Calculated properties

BeVF4 (Cmcm) was studied in derived from displacements and Berry phases for the dielectric response (r²SCAN+rVV10), where its lowest polar vibration equals 142 cm⁻¹.

NiNb<sub>2</sub>O<sub>6</sub> (P2<sub>1</sub>/c, No. 14) was studied in derived from displacements and Berry phases for the dielectric response (r²SCAN+U), where its lowest polar vibration equals 146 cm⁻¹.

Cr4Ti5GeO18 (P1) was studied in derived from displacements and Berry phases for the dielectric response (r²SCAN+U), where its lowest polar vibration equals 146 cm⁻¹.

Within derived from displacements and Berry phases for the dielectric response (r²SCAN+U), AlCrV<sub>2</sub>O<sub>8</sub> (C2/m, No. 12) is found to have a lowest polar vibration of 246 cm⁻¹.

YTiRuO<sub>6</sub> (P312, No. 149) was studied in derived from displacements and Berry phases for the dielectric response (r²SCAN), where its lowest polar vibration equals 80 cm⁻¹.

Within derived from displacements and Berry phases for the dielectric response (r²SCAN+U), FeTi<sub>6</sub>SbO<sub>16</sub> (P2, No. 3) is found to have a lowest polar vibration of 134 cm⁻¹.

Ba<sub>3</sub>SrNiO<sub>5</sub> (P4/nmm, No. 129) was studied in derived from displacements and Berry phases for the dielectric response (r²SCAN+U), where its lowest polar vibration equals 34 cm⁻¹.

Within derived from displacements and Berry phases for the dielectric response (r²SCAN+U), CuMgTiO<sub>4</sub> (Imma, No. 74) is found to have a lowest polar vibration of 65 cm⁻¹.

MnTiGeO5 (P-1) was studied in derived from displacements and Berry phases for the dielectric response (r²SCAN+U), where its lowest polar vibration equals 94 cm⁻¹.

Within derived from displacements and Berry phases for the dielectric response (r²SCAN+U), Cu<sub>2</sub>Ti<sub>2</sub>SnO<sub>8</sub> (C2/m, No. 12) is found to have a lowest polar vibration of 90 cm⁻¹.

MnTiO<sub>4</sub> (Pmc2<sub>1</sub>, No. 26) was studied in derived from displacements and Berry phases for the dielectric response (r²SCAN+U), where its lowest polar vibration equals 180 cm⁻¹.

Within derived from displacements and Berry phases for the dielectric response (r²SCAN+U), Na<sub>2</sub>NiTiO<sub>4</sub> (Pbcm, No. 57) is found to have a lowest polar vibration of 157 cm⁻¹.

Cu2(BF4)F3 (P-1) was studied in derived from displacements and Berry phases for the dielectric response (r²SCAN+U+rVV10), where its lowest polar vibration equals 134 cm⁻¹.

Within derived from displacements and Berry phases for the dielectric response (r²SCAN+U), InWO<sub>4</sub> (Cmmm, No. 65) is found to have a lowest polar vibration of 92 cm⁻¹.

Within derived from displacements and Berry phases for the dielectric response (r²SCAN+U), CuTiO<sub>3</sub> (Cc, No. 9) is found to have a lowest polar vibration of 147 cm⁻¹.

Within derived from displacements and Berry phases for the dielectric response (r²SCAN), YWMoO<sub>6</sub> (P312, No. 149) is found to have a lowest polar vibration of 109 cm⁻¹.

CoSnNb<sub>2</sub>O<sub>8</sub> (C2/m, No. 12) was studied in derived from displacements and Berry phases for the dielectric response (r²SCAN+U), where its lowest polar vibration equals 69 cm⁻¹.

Within derived from displacements and Berry phases for the dielectric response (r²SCAN+U), Cu<sub>2</sub>MnTi<sub>2</sub>O<sub>8</sub> (C2, No. 5) is found to have a lowest polar vibration of 121 cm⁻¹.

Within derived from displacements and Berry phases for the dielectric response (r²SCAN+rVV10), La<sub>6</sub>O<sub>6</sub>(O<sub>2</sub>)<sub>5</sub> (C2/m, No. 12) is found to have a lowest polar vibration of 45 cm⁻¹.

LiCu<sub>2</sub>GaTi<sub>2</sub>O<sub>8</sub> (Imm2, No. 44) was studied in derived from displacements and Berry phases for the dielectric response (r²SCAN+U), where its lowest polar vibration equals 97 cm⁻¹.